Calculated properties

With PET-MAD-S 1.6 (machine-learned potential), we obtain for Cs2RbCd12As9 in Cmmm a lowest ω_opt(Γ) (< 0 if imaginary) of 34.98 cm^-1.